{"compound": "ordered WS₀.₅Te₀.₇₅Se₀.₇₅", "space_group": "Pm", "method": "rVV10", "polycrystalline shear modulus in the Voigt-Reuss-Hill approximation [GPa]": 33.03, "modulus of elasticity (Hill average) [GPa]": 80.92, "VRH Poisson's ratio": 0.225, "hole eff. mass (directional harmonic avg.) [mₑ]": 1.006}
{"compound": "CsLuZnF₆", "space_group": "P312", "system": "constrained to the CsScZnF₆ lattice", "method": "PBEsol", "polycrystalline shear modulus in the Voigt-Reuss-Hill approximation [GPa]": 11.37, "modulus of elasticity (Hill average) [GPa]": 31.32, "C11 [GPa]": 65.34, "C12 [GPa]": 44.20, "C13 [GPa]": 31.02}
{"compound": "BaIrPtO₆", "space_group": "P312", "method": "MACE-MPA-0 (machine-learned potential)", "polycrystalline shear modulus in the Voigt-Reuss-Hill approximation [GPa]": 29.21, "modulus of elasticity (Hill average) [GPa]": 78.92, "C11 [GPa]": 147.9, "C12 [GPa]": 84.97, "C13 [GPa]": 57.71, "C33 [GPa]": 113.7}
{"compound": "Nb₄GaTe₈", "space_group": "F4̄3m", "method": "MACE-MPA-0 (machine-learned potential)", "polycrystalline shear modulus in the Voigt-Reuss-Hill approximation [GPa]": 26.21, "modulus of elasticity (Hill average) [GPa]": 67.82, "C11 [GPa]": 85.61, "C12 [GPa]": 39.45, "C44 [GPa]": 28.53, "VRH Poisson's ratio": 0.294}
{"compound": "Ge₃Se₂Te", "space_group": "P3m1", "method": "rev-vdW-DF2", "polycrystalline shear modulus in the Voigt-Reuss-Hill approximation [GPa]": 26.63, "modulus of elasticity (Hill average) [GPa]": 65.33, "C11 [GPa]": 100.1, "C12 [GPa]": 22.58, "C13 [GPa]": 24.41}
{"compound": "Ti4FeCo3", "space_group": "P4/mmm", "method": "EAM (force field)", "polycrystalline shear modulus in the Voigt-Reuss-Hill approximation [GPa]": 37.40, "modulus of elasticity (Hill average) [GPa]": 102.5, "C11 [GPa]": 143.9, "C12 [GPa]": 125.9, "C13 [GPa]": 126.8, "C33 [GPa]": 141.6}
{"compound": "Ti₄FeNi₃", "space_group": "P4/mmm", "method": "EAM (force field)", "polycrystalline shear modulus in the Voigt-Reuss-Hill approximation [GPa]": 46.37, "modulus of elasticity (Hill average) [GPa]": 124.6, "C11 [GPa]": 153.1, "C12 [GPa]": 121.8, "C13 [GPa]": 122.1, "C33 [GPa]": 152.9}
{"compound": "Cs₄NiO₄", "space_group": "C2/m", "method": "PET-OMat-S (machine-learned potential)", "remark": "doubtful: it relaxed to a cell whose proportions differ from the given one's by over 8%", "polycrystalline shear modulus in the Voigt-Reuss-Hill approximation [GPa]": 7.35, "modulus of elasticity (Hill average) [GPa]": 19.40, "VRH Poisson's ratio": 0.320, "longitudinal sound velocity v_l (polycrystalline) [km s⁻¹]": 2.445, "polycrystalline transverse sound velocity [km s⁻¹]": 1.257, "Debye temperature from elastic wave velocities [K]": 141.5}
{"compound": "RbZnBi", "space_group": "P4/nmm", "method": "PBEsol", "polycrystalline shear modulus in the Voigt-Reuss-Hill approximation [GPa]": 10.20, "modulus of elasticity (Hill average) [GPa]": 26.00, "C11 [GPa]": 37.63, "C12 [GPa]": 14.12, "C13 [GPa]": 12.50, "C33 [GPa]": 23.89}
{"compound": "Cd₆ZnTe₇", "space_group": "R3m", "method": "Stillinger-Weber (force field)", "polycrystalline shear modulus in the Voigt-Reuss-Hill approximation [GPa]": 19.92, "modulus of elasticity (Hill average) [GPa]": 51.98, "C11 [GPa]": 75.00, "C12 [GPa]": 31.79, "C13 [GPa]": 28.17, "C33 [GPa]": 73.70}
{"compound": "Ti3Ir2NiAl2Si", "space_group": "Amm2", "method": "SevenNet-l3i5 (machine-learned potential)", "polycrystalline shear modulus in the Voigt-Reuss-Hill approximation [GPa]": 53.45, "modulus of elasticity (Hill average) [GPa]": 146.4, "VRH Poisson's ratio": 0.369, "longitudinal sound velocity v_l (polycrystalline) [km s⁻¹]": 5.473, "polycrystalline transverse sound velocity [km s⁻¹]": 2.491, "Debye temperature from elastic wave velocities [K]": 344.2}
{"compound": "IrCu₆", "space_group": "C2/m", "method": "MACE-MPA-0 (machine-learned potential)", "polycrystalline shear modulus in the Voigt-Reuss-Hill approximation [GPa]": 51.60, "modulus of elasticity (Hill average) [GPa]": 139.2, "VRH Poisson's ratio": 0.349, "longitudinal sound velocity v_l (polycrystalline) [km s⁻¹]": 4.513, "polycrystalline transverse sound velocity [km s⁻¹]": 2.172, "Debye temperature from elastic wave velocities [K]": 313.8}
{"compound": "Al₄P₃Bi", "space_group": "I4̄2m", "method": "r²SCAN", "polycrystalline shear modulus in the Voigt-Reuss-Hill approximation [GPa]": 44.38, "modulus of elasticity (Hill average) [GPa]": 111.6, "C11 [GPa]": 117.5, "C12 [GPa]": 55.76, "C13 [GPa]": 56.47}
{"compound": "La₂CdS₄", "space_group": "Fd3̄m", "method": "PBEsol", "polycrystalline shear modulus in the Voigt-Reuss-Hill approximation [GPa]": 17.85, "modulus of elasticity (Hill average) [GPa]": 48.67, "C11 [GPa]": 79.27, "C12 [GPa]": 49.46, "C44 [GPa]": 20.13}
{"compound": "SrMg4Ge3", "space_group": "P4/mmm", "method": "MACE-MPA-0 (machine-learned potential)", "polycrystalline shear modulus in the Voigt-Reuss-Hill approximation [GPa]": 28.59, "modulus of elasticity (Hill average) [GPa]": 71.22, "C11 [GPa]": 92.00, "C12 [GPa]": 16.91, "C13 [GPa]": 30.01, "C33 [GPa]": 81.83}
{"compound": "ordered Ba₀.₅Ca₀.₅MoO₄", "space_group": "I4̄", "method": "PBEsol", "polycrystalline shear modulus in the Voigt-Reuss-Hill approximation [GPa]": 27.62, "modulus of elasticity (Hill average) [GPa]": 73.25, "C11 [GPa]": 114.3, "C12 [GPa]": 58.76, "C13 [GPa]": 48.24}
{"compound": "ordered Hf₀.₅Ti₀.₅As₀.₅Sb₀.₅", "space_group": "P3m1", "system": "P3m1 chemical order, 38% hetero-pairs", "method": "PET-OMAD-S (machine-learned potential)", "polycrystalline shear modulus in the Voigt-Reuss-Hill approximation [GPa]": 53.85, "modulus of elasticity (Hill average) [GPa]": 139.2, "ω_max(Γ) of the simulation cell [cm⁻¹]": 291.6, "total-energy difference E − E(ordered P63mc) [meV atom⁻¹]": -116.9, "VRH Poisson's ratio": 0.292, "longitudinal sound velocity v_l (polycrystalline) [km s⁻¹]": 4.563}
{"compound": "CsLi₂Br₃", "space_group": "P4̄m2", "method": "r²SCAN", "polycrystalline shear modulus in the Voigt-Reuss-Hill approximation [GPa]": 9.16, "modulus of elasticity (Hill average) [GPa]": 23.63, "C11 [GPa]": 32.54, "C12 [GPa]": 9.06, "C13 [GPa]": 15.39}
{"compound": "Fe₃Pt₂Ni₅", "space_group": "P3m1", "method": "MACE-MPA-0 (machine-learned potential)", "polycrystalline shear modulus in the Voigt-Reuss-Hill approximation [GPa]": 65.63, "modulus of elasticity (Hill average) [GPa]": 176.7, "C11 [GPa]": 292.9, "C12 [GPa]": 166.0, "C13 [GPa]": 119.4, "C33 [GPa]": 324.4}
{"compound": "Rh₂Ga₂Sn", "space_group": "P3̄m1", "method": "PET-OMat-S (machine-learned potential)", "polycrystalline shear modulus in the Voigt-Reuss-Hill approximation [GPa]": 26.90, "modulus of elasticity (Hill average) [GPa]": 75.03, "C11 [GPa]": 167.5, "C12 [GPa]": 82.28, "C13 [GPa]": 89.84, "C33 [GPa]": 220.5}
{"compound": "TaVCo", "space_group": "P4/nbm", "method": "MACE-MPA-0 (machine-learned potential)", "polycrystalline shear modulus in the Voigt-Reuss-Hill approximation [GPa]": 52.84, "modulus of elasticity (Hill average) [GPa]": 145.4, "C11 [GPa]": 278.5, "C12 [GPa]": 190.6, "C13 [GPa]": 135.8, "C33 [GPa]": 279.9}
{"compound": "ordered Hg₀.₄Cd₀.₆Se₀.₈Te₀.₂", "space_group": "Imm2", "method": "Stillinger-Weber (force field)", "polycrystalline shear modulus in the Voigt-Reuss-Hill approximation [GPa]": 23.10, "modulus of elasticity (Hill average) [GPa]": 60.02, "VRH Poisson's ratio": 0.299, "longitudinal sound velocity v_l (polycrystalline) [km s⁻¹]": 3.449, "polycrystalline transverse sound velocity [km s⁻¹]": 1.847, "Debye temperature from elastic wave velocities [K]": 199.9}
{"compound": "HfRhPb", "space_group": "Pnma", "system": "on the lattice of HfRhGe", "method": "PET-OMAD-S (machine-learned potential)", "polycrystalline shear modulus in the Voigt-Reuss-Hill approximation [GPa]": 58.03, "modulus of elasticity (Hill average) [GPa]": 163.1, "VRH Poisson's ratio": 0.405, "longitudinal sound velocity v_l (polycrystalline) [km s⁻¹]": 4.645, "polycrystalline transverse sound velocity [km s⁻¹]": 1.858, "Debye temperature from elastic wave velocities [K]": 248.2}
{"compound": "Al₆SbAs₅", "space_group": "R3", "method": "GFN1-xTB (tight binding)", "polycrystalline shear modulus in the Voigt-Reuss-Hill approximation [GPa]": 25.00, "modulus of elasticity (Hill average) [GPa]": 66.61, "C11 [GPa]": 101.1, "C12 [GPa]": 56.74, "C13 [GPa]": 37.11, "C33 [GPa]": 131.6}